Simulation summary

NiWO4 (P2/c), Sb substituting for Ni, 1 in 4 by AK13 (remark: not the ground state) -> net spin magnetisation per cell 5 μ_B, largest on-site spin moment 1.589 μ_B
HgZn2S3 (mercury zinc sulfide) (R3m), Cu replacing Zn (site 1 of 2), on 1 of 8 sublattice sites by r2SCAN (remark: doubtful: the moment doesn't fit the electron count, so bands are partly filled on this k-mesh) -> net spin magnetisation per cell 0.777 μ_B, largest on-site spin moment 0.252 μ_B
corundum-type In2O3 (R-3c), As replacing O, on 1 of 24 sublattice sites by r2SCAN -> net spin magnetisation per cell 1 μ_B, largest on-site spin moment 0.382 μ_B
InAlP2 (indium aluminum phosphide) (P-4m2), Pb replacing In, 12.5% Pb doping by LDA (remark: doubtful: the moment doesn't fit the electron count, so bands are partly filled on this k-mesh) -> net spin magnetisation per cell 0.537 μ_B, largest on-site spin moment 0.080 μ_B
Ba6HfO8 (barium hafnium oxide) (Fm-3m), neutral missing O atom (6-fold site), periodic cell with 30 atoms by r2SCAN (remark: doubtful: the moment doesn't fit the electron count, so bands are partly filled on this k-mesh) -> net spin magnetisation per cell 0.792 μ_B, largest on-site spin moment 0.032 μ_B
Sc-Ir-Co compound Sc3Ir2Co (P-3m1), Zr replacing Sc (next to 1 Co and 7 Ir), 5.56% Zr doping by r2SCAN (remark: doubtful) -> net spin magnetisation per cell 3.481 μ_B
Mg2Zn2Se3Te (Cm), neutral missing Mg atom (site 1 of 2), periodic cell with 32 atoms by r2SCAN+D4 (remark: doubtful: the moment doesn't fit the electron count, so bands are partly filled on this k-mesh) -> net spin magnetisation per cell 1.493 μ_B, largest on-site spin moment 0.421 μ_B
rock-salt PbS, Sb replacing S, 12.5% Sb doping by LDA (remark: doubtful) -> net spin magnetisation per cell 0.000 μ_B, largest on-site spin moment 0.000 μ_B
MgTa2N4 (magnesium tantalum nitride) (Cmcm), C replacing N (next to 2 Mg and 2 Ta), on 1 of 24 sublattice sites by r2SCAN -> net spin magnetisation per cell 1 μ_B, largest on-site spin moment 0.455 μ_B
CaTi2O4-type MgAl2O4, P replacing Mg, on 1 of 10 sublattice sites by PBEsol -> net spin magnetisation per cell 1 μ_B, largest on-site spin moment 0.270 μ_B
alpha-Al2O3 (R-3c), Au replacing Al, on 1 of 16 sublattice sites by r2SCAN -> net spin magnetisation per cell 1.999 μ_B, largest on-site spin moment 0.909 μ_B
Rb2UO4 (rubidium uranium oxide) (I4/mmm), neutral missing U atom, periodic cell with 35 atoms by r2SCAN -> net spin magnetisation per cell 5.998 μ_B, largest on-site spin moment 0.849 μ_B
Mn2HfWO8 (manganese hafnium tungsten oxide) (Cmmm), N replacing O (next to 2 Mn and 1 W), on 1 of 16 sublattice sites by B3LYP (remark: not the ground state; doubtful: the moment doesn't fit the electron count, so bands are partly filled on this k-mesh) -> net spin magnetisation per cell 14.5 μ_B, largest on-site spin moment 3.677 μ_B
wolframite InTaO4 (P2/c), Zn substituting for Ta, 1 in 4 by GAM -> net spin magnetisation per cell 3 μ_B, largest on-site spin moment 0.699 μ_B
Co-Ni-Cu-Al compound CoNi2Cu3Al6 (Cmmm), Cd replacing Al (8-fold site), 4.17% Cd doping by AM05 (remark: doubtful: the smearing may have much effect on the result) -> net spin magnetisation per cell 0.003 μ_B, largest on-site spin moment 0.001 μ_B
Mo2STe3 (P-6m2), Nb substituting for Mo (site 1 of 3), 1 in 12 by vdW-DF (remark: doubtful) -> net spin magnetisation per cell 0.119 μ_B, largest on-site spin moment 0.041 μ_B
cubic CaSiO3 perovskite, Au replacing Ca, on 1 of 8 sublattice sites by DD-r2SCANH -> net spin magnetisation per cell 1 μ_B, largest on-site spin moment 0.636 μ_B
wurtzite MgTe (P63mc), Cr replacing Mg, on 1 of 18 sublattice sites by PBEsol -> net spin magnetisation per cell 4 μ_B, largest on-site spin moment 3.643 μ_B
Ag2SiS3 (P21/c), Sb substituting for S (site 3 of 3), 1 in 12 by PBEsol (remark: doubtful: the moment doesn't fit the electron count, so bands are partly filled on this k-mesh) -> net spin magnetisation per cell 0.889 μ_B, largest on-site spin moment 0.132 μ_B
Ga4GeSiO10 (P-1), neutral missing Ga atom (site 1 of 2), periodic cell with 32 atoms by PBEsol -> net spin magnetisation per cell 3 μ_B, largest on-site spin moment 0.649 μ_B
In6P3As2Sb (Pm), neutral P vacancy (site 3 of 3), 24-atom cell by PBEsol (remark: doubtful) -> net spin magnetisation per cell 0.324 μ_B, largest on-site spin moment 0.033 μ_B
Mg2SiO4 (P-3m1), Na replacing Mg (site 1 of 2), on 1 of 12 sublattice sites by vdW-DF-cx -> net spin magnetisation per cell 0.993 μ_B, largest on-site spin moment 0.069 μ_B
BaCuMnSe3 (barium copper manganese selenide) (Cmcm), neutral Mn self-interstitial, periodic cell with 36 atoms by HSE06 -> net spin magnetisation per cell 31 μ_B, largest on-site spin moment 4.362 μ_B
Sn3PO4F3 (P1), H replacing O (1-fold site), on 1 of 12 sublattice sites by PBEsol -> net spin magnetisation per cell 1 μ_B, largest on-site spin moment 0.041 μ_B
CaGa2As2O7 (R32), neutral missing As atom, periodic cell with 36 atoms by r2SCAN+D4 -> net spin magnetisation per cell 3 μ_B, largest on-site spin moment 0.620 μ_B
MoVSe4 (Pmma), Bi substituting for Se (next to 1 Mo and 2 V), 1 in 16 by HSE06 -> net spin magnetisation per cell 4.979 μ_B, largest on-site spin moment 1.642 μ_B, near-Fermi-level density of states (DOS, window half-width ≈ 0.4 eV) 0.161 states/eV per atom, spin polarisation of the electronic states near the Fermi level -53.56 %
Tl2Cr2PbO8 (thallium chromium lead oxide) (R-3m), neutral Cr on the Tl site, periodic cell with 26 atoms by LDA+U -> net spin magnetisation per cell 4.999 μ_B, largest on-site spin moment 2.992 μ_B
rock-salt CdS, W replacing Cd, on 1 of 16 sublattice sites by PBEsol+SOC (remark: doubtful: the moment doesn't fit the electron count, so bands are partly filled on this k-mesh) -> net spin magnetisation per cell 3.294 μ_B, largest on-site spin moment 1.905 μ_B, maximum absolute local orbital moment 0.186 μ_B
Si7Ge2Sn5 (Cm), neutral missing Si atom (site 1 of 7), periodic cell with 42 atoms by MS2 (remark: doubtful) -> net spin magnetisation per cell 0.346 μ_B, largest on-site spin moment 0.069 μ_B
In4GaAl2As7 (indium gallium aluminum arsenide) (P1), neutral Al on the As site (site 7 of 7), periodic cell with 28 atoms by r2SCAN (remark: doubtful: the moment doesn't fit the electron count, so bands are partly filled on this k-mesh) -> net spin magnetisation per cell 0.553 μ_B, largest on-site spin moment 0.068 μ_B
YSc2N3 (yttrium scandium nitride) (Pmmn), C replacing N (next to 4 Sc and 2 Y), 4.17% C doping by optPBE-vdW (remark: doubtful: the moment doesn't fit the electron count, so bands are partly filled on this k-mesh) -> net spin magnetisation per cell 0.629 μ_B, largest on-site spin moment 0.118 μ_B
NaUO4 (R-3m), neutral O vacancy (4-fold site), 24-atom cell by r2SCAN+SOC -> net spin magnetisation per cell 1.738 μ_B, largest on-site spin moment 0.232 μ_B, maximum absolute local orbital moment 0.056 μ_B